Simulation summary

At the r²SCAN + Boltzmann transport level, L12 PdCu3 [Pm-3m] (remark: this method missed its lab check) shows a resistivity due to electron-phonon scattering at 295 K of 2.74 micro-ohm cm, a resistivity due to electron-phonon scattering at 373 K of 3.50 micro-ohm cm and a resistivity due to electron-phonon scattering at 673 K of 6.18 micro-ohm cm.
At the RPBE + Boltzmann transport level, Al₈Mo₃ [C2/m, #12] (remark: the same calculation in r2SCAN missed its lab check; it has a gap in HSE06, so may be no metal) shows a phonon-limited resistivity at 295 K, xx component, along a of 196 micro-ohm cm, a ρyy at 295 K (phonon-limited, along b) of 372 micro-ohm cm, a zz component of the phonon-limited resistivity tensor at 295 K of 208 micro-ohm cm, an off-diagonal xz component of the phonon-limited resistivity tensor at 295 K of -51.1 micro-ohm cm and a ρph,avg at 295 K (average over directions) of 226 micro-ohm cm.
According to PBEsol + Boltzmann transport with electron-phonon scattering, CrB-type SrSi (cell edges c, a, b in order of increasing length) (remark: the same calculation in r2SCAN missed its lab check) has a ρph along the a axis at 295 K of 46.6 micro-ohm cm, an electron-phonon resistivity at 295 K along [010] of 77.6 micro-ohm cm, a phonon-limited electrical resistivity along c at 295 K of 21.7 micro-ohm cm, an electron-phonon resistivity ρe-ph at 295 K (inverse of the orientationally averaged conductivity) of 37.3 micro-ohm cm and an EMFP at 295 K (ρλ product / phonon-limited resistivity) of 8.71 nm.
At the r²SCAN + Boltzmann transport level, Cu2Al3 [P-3m1] (remark: this method missed its lab check) shows a ρph along the a axis at 295 K of 6.11 micro-ohm cm, a phonon-limited electrical resistivity along c at 295 K of 7.54 micro-ohm cm and a ρph,avg at 295 K (average over directions) of 6.52 micro-ohm cm.
At the PBEsol + Boltzmann transport with electron-phonon scattering level, C11b MoSi₂ (remark: the same calculation in r2SCAN missed its lab check) shows a ρph along the a axis at 295 K of 17.6 micro-ohm cm, a phonon-limited electrical resistivity along c at 295 K of 12.2 micro-ohm cm, an electron-phonon resistivity ρe-ph at 295 K (inverse of the orientationally averaged conductivity) of 15.3 micro-ohm cm and an EMFP at 295 K (ρλ product / phonon-limited resistivity) of 33.4 nm.
At the RPBE + Boltzmann transport level, PtIn2 [Fm-3m] (remark: the same calculation in r2SCAN missed its lab check) shows a resistivity due to electron-phonon scattering at 295 K of 6.98 micro-ohm cm, a resistivity due to electron-phonon scattering at 373 K of 8.89 micro-ohm cm and a resistivity due to electron-phonon scattering at 673 K of 16.2 micro-ohm cm.
According to r²SCAN + Boltzmann transport, bcc Li has a resistivity due to electron-phonon scattering at 295 K of 9.87 micro-ohm cm, a resistivity due to electron-phonon scattering at 373 K of 12.8 micro-ohm cm and a resistivity due to electron-phonon scattering at 673 K of 23.6 micro-ohm cm.
According to PBEsol + Boltzmann transport with electron-phonon scattering, Ba2N [R-3m] (remark: the same calculation in r2SCAN missed its lab check; without dispersion, so weakly bound layers or chains may lie too far apart) has a ρph along the a axis at 295 K of 80.5 micro-ohm cm, a phonon-limited electrical resistivity along c at 295 K of 505 micro-ohm cm, an electron-phonon resistivity ρe-ph at 295 K (inverse of the orientationally averaged conductivity) of 112 micro-ohm cm and an EMFP at 295 K (ρλ product / phonon-limited resistivity) of 2.39 nm.
According to RPBE + Boltzmann transport, CaCu₅ [P6/mmm, #191] (remark: the same calculation in r2SCAN missed its lab check) has a ρph along the a axis at 295 K of 7.78 micro-ohm cm, a phonon-limited electrical resistivity along c at 295 K of 3.74 micro-ohm cm and a ρph,avg at 295 K (average over directions) of 5.72 micro-ohm cm.
According to r²SCAN + Boltzmann transport with electron-phonon scattering, CoPtO₂ [R-3m, #166] (remark: this method missed its lab check) has a ρph along the a axis at 295 K of 2.34 micro-ohm cm, a phonon-limited electrical resistivity along c at 295 K of 5140 micro-ohm cm, an electron-phonon resistivity ρe-ph at 295 K (inverse of the orientationally averaged conductivity) of 3.51 micro-ohm cm and an EMFP at 295 K (ρλ product / phonon-limited resistivity) of 63.9 nm.
According to PBEsol + Boltzmann transport with electron-phonon scattering, B2 ScIr [Pm-3m] (remark: the same calculation in r2SCAN missed its lab check; may not be converged) has a resistivity due to electron-phonon scattering at 295 K of 3.16 micro-ohm cm and an EMFP at 295 K (ρλ product / phonon-limited resistivity) of 79.6 nm.
According to PBEsol + Boltzmann transport with electron-phonon scattering, L10 PdCd (remark: the same calculation in r2SCAN missed its lab check) has a ρph along the a axis at 295 K of 4.13 micro-ohm cm, a phonon-limited electrical resistivity along c at 295 K of 2.08 micro-ohm cm, an electron-phonon resistivity ρe-ph at 295 K (inverse of the orientationally averaged conductivity) of 3.10 micro-ohm cm and an EMFP at 295 K (ρλ product / phonon-limited resistivity) of 37.1 nm.
According to r²SCAN + Boltzmann transport, Ru₂B₃ [P6₃/mmc, #194] (remark: this method missed its lab check) has a ρph along the a axis at 295 K of 4.23 micro-ohm cm, a phonon-limited electrical resistivity along c at 295 K of 8.29 micro-ohm cm and a ρph,avg at 295 K (average over directions) of 5.05 micro-ohm cm.
At the r²SCAN + Boltzmann transport with electron-phonon scattering level, ZrAuGa [P-6m2, #187] (remark: this method missed its lab check) shows a ρph along the a axis at 295 K of 45.2 micro-ohm cm, a phonon-limited electrical resistivity along c at 295 K of 91.2 micro-ohm cm, an electron-phonon resistivity ρe-ph at 295 K (inverse of the orientationally averaged conductivity) of 54.4 micro-ohm cm and an EMFP at 295 K (ρλ product / phonon-limited resistivity) of 7.52 nm.
At the r²SCAN + Boltzmann transport with electron-phonon scattering level, Ti2InC [P63/mmc] (remark: this method missed its lab check) shows a ρph along the a axis at 295 K of 8.54 micro-ohm cm, a phonon-limited electrical resistivity along c at 295 K of 41.9 micro-ohm cm, an electron-phonon resistivity ρe-ph at 295 K (inverse of the orientationally averaged conductivity) of 11.6 micro-ohm cm and an EMFP at 295 K (ρλ product / phonon-limited resistivity) of 17.4 nm.
According to r²SCAN + Boltzmann transport, Pd2Be [I4/mmm] (remark: this method missed its lab check) has a ρph along the a axis at 295 K of 2.92 micro-ohm cm, a phonon-limited electrical resistivity along c at 295 K of 4.77 micro-ohm cm and a ρph,avg at 295 K (average over directions) of 3.35 micro-ohm cm.
According to RPBE + Boltzmann transport with electron-phonon scattering, Li2PtGa [F-43m] (remark: the same calculation in r2SCAN missed its lab check) has a resistivity due to electron-phonon scattering at 295 K of 9.74 micro-ohm cm and an EMFP at 295 K (ρλ product / phonon-limited resistivity) of 9.26 nm.
At the r²SCAN with spin–orbit coupling + Boltzmann transport level, WRh₃ [P6₃/mmc, #194] (remark: the same calculation in r2SCAN missed its lab check) shows a ρph along the a axis at 295 K of 24.0 micro-ohm cm, a phonon-limited electrical resistivity along c at 295 K of 20.3 micro-ohm cm and a ρph,avg at 295 K (average over directions) of 22.6 micro-ohm cm.
At the PBEsol + Boltzmann transport with electron-phonon scattering level, tetragonal WSi2 [I4/mmm] (remark: the same calculation in r2SCAN missed its lab check) shows a ρph along the a axis at 295 K of 12.9 micro-ohm cm, a phonon-limited electrical resistivity along c at 295 K of 8.63 micro-ohm cm, an electron-phonon resistivity ρe-ph at 295 K (inverse of the orientationally averaged conductivity) of 11.1 micro-ohm cm and an EMFP at 295 K (ρλ product / phonon-limited resistivity) of 41.8 nm.
According to PBEsol + Boltzmann transport with electron-phonon scattering, Li₂PtIn [F-43m, #216] (remark: the same calculation in r2SCAN missed its lab check) has a resistivity due to electron-phonon scattering at 295 K of 8.68 micro-ohm cm and an EMFP at 295 K (ρλ product / phonon-limited resistivity) of 10.7 nm.
According to r²SCAN + Boltzmann transport, W₂CoB₂ [Immm, #71] (remark: this method missed its lab check) has a ρph along the a axis at 295 K of 17.9 micro-ohm cm, an electron-phonon resistivity at 295 K along [010] of 13.5 micro-ohm cm, a phonon-limited electrical resistivity along c at 295 K of 24.9 micro-ohm cm and a ρph,avg at 295 K (average over directions) of 17.7 micro-ohm cm.
At the r²SCAN + Boltzmann transport with electron-phonon scattering level, fluorite-type LuH2 [Fm-3m] (remark: this method missed its lab check) shows a resistivity due to electron-phonon scattering at 295 K of 13.6 micro-ohm cm and an EMFP at 295 K (ρλ product / phonon-limited resistivity) of 10.2 nm.
According to RPBE + Boltzmann transport, AuCu3-type MgPd₃ (remark: the same calculation in r2SCAN missed its lab check) has a resistivity due to electron-phonon scattering at 295 K of 9.36 micro-ohm cm, a resistivity due to electron-phonon scattering at 373 K of 11.9 micro-ohm cm and a resistivity due to electron-phonon scattering at 673 K of 20.9 micro-ohm cm.
At the RPBE + Boltzmann transport with electron-phonon scattering level, B2 YMg [Pm-3m, #221] (remark: the same calculation in r2SCAN missed its lab check) shows a resistivity due to electron-phonon scattering at 295 K of 35.2 micro-ohm cm and an EMFP at 295 K (ρλ product / phonon-limited resistivity) of 3.40 nm.